First-principles data

According to r2SCAN+rVV10, α-quartz SiO2(0001) with 9.7 geminal silanols per nm², after replacing 3.5 OH per nm² by Cl (1.44 nm² slab cell) (remark: from a provisional projection) has a mean ICOHP of the intact Si–O back bonds before modification, for surface Si bonded to 1 Cl of the added atoms of -8.92 eV and an average Si-O back-bond ICOHP after surface modification (unbroken bonds, surface Si with 1 added Cl) of -8.86 eV. According to r2SCAN+rVV10, hydroxylated MgO(111), with 13.1 bridging OH per nm², after adsorbing 1.1 HF per nm² (0.92 nm² cell) (remark: a rebuilt layer, which a real surface needn't reach; from a provisional projection) has a mean ICOHP of the intact Mg–O back bonds before modification, for surface Mg bonded to 1 F of the added atoms of -1.42 eV and an average Mg-O back-bond ICOHP after surface modification (unbroken bonds, surface Mg with 1 added F) of -1.46 eV. According to r2SCAN+rVV10, a rearranged model of amorphous InGaZnO4 with OH termination in which bromine replaces 3.4 OH groups per square nanometer (1.16 nm² slab cell) (remark: a rebuilt layer, which a real surface needn't reach; from a provisional projection; one patch of a glass that a learned potential made) has a mean ICOHP of the intact Zn–O back bonds before modification, for surface Zn bonded to 1 Br of the added atoms of -1.65 eV and an average Zn-O back-bond ICOHP after surface modification (unbroken bonds, surface Zn with 1 added Br) of -1.77 eV. According to r2SCAN+rVV10, amorphous HfO2 with 6.7 OH per nm², after replacing 6.7 OH per nm² by Cl (1.20 nm² cell) (remark: a rebuilt layer, which a real surface needn't reach; from a provisional projection; one patch of a glass that a learned potential made) has a mean ICOHP of the intact Hf–O back bonds before modification, for surface Hf bonded to 2 Cl of the added atoms of -4.57 eV and an average Hf-O back-bond ICOHP after surface modification (unbroken bonds, surface Hf with 2 added Cl) of -5.00 eV. According to r2SCAN+rVV10, initially pristine wurtzite-phase ZnO (10-10), with 3.0 O per nm² replaced by S (1.34 nm² slab cell) (remark: from a provisional projection) has a mean ICOHP of the intact Zn–O back bonds before modification, for surface Zn bonded to 1 S of the added atoms of -2.03 eV and an average Zn-O back-bond ICOHP after surface modification (unbroken bonds, surface Zn with 1 added S) of -2.02 eV. At the r2SCAN+rVV10 level, initially bare bixbyite In2O3(111), after replacing 5.1 O per nm² by 2 F each (1.78 nm² cell) (remark: a rebuilt layer, which a real surface needn't reach; from a provisional projection) shows a mean ICOHP of the intact In–O back bonds before modification, for surface In bonded to 1 F of the added atoms of -3.43 eV and an average In-O back-bond ICOHP after surface modification (unbroken bonds, surface In with 1 added F) of -3.67 eV. According to r2SCAN+rVV10, initially bare amorphous Al2O3, after adsorbing 0.9 HCl per nm² (1.11 nm² cell) (remark: a rebuilt layer, which a real surface needn't reach; from a provisional projection; one patch of a glass that a learned potential made) has a mean ICOHP of the intact Al–O back bonds before modification, for surface Al bonded to 1 Cl of the added atoms of -6.67 eV and an average Al-O back-bond ICOHP after surface modification (unbroken bonds, surface Al with 1 added Cl) of -5.71 eV. At the r2SCAN+rVV10 level, the (010) surface of β-Ga2O3, hydroxylated with 5.8 terminal and 5.8 bridging OH groups per nm², following adsorption of 0.7 HF per nm² (1.37 nm² slab cell) (remark: from a provisional projection) shows a mean ICOHP of the intact Ga–O back bonds before modification, for surface Ga bonded to 1 F of the added atoms of -4.88 eV and an average Ga-O back-bond ICOHP after surface modification (unbroken bonds, surface Ga with 1 added F) of -4.96 eV.